{"compound": "cubic Sc5AuS8", "space_group": "F-43m, #216", "method": "PET-OMAD-S+D3(BJ) (machine-learned potential)", "lowest optical phonon at the zone centre (negative if imaginary) [cm⁻¹]": 55.40, "mean lattice thermal conductivity at 300 K [W/(m K)]": 0.886, "mean lattice thermal conductivity at 300 K with a single isotope of each element [W/(m K)]": 0.887}
{"compound": "cubic Ba2AlNbO6", "space_group": "Fm-3m, #225", "system": "+3% uniaxial strain along [111]", "method": "DFT-PBEsol", "lowest optical phonon at the zone centre (negative if imaginary) [cm⁻¹]": 120.2, "mean electronic relative permittivity": 4.949, "long-wavelength refractive index (mean over directions)": 2.225, "birefringence (extraordinary less ordinary index)": 0.013}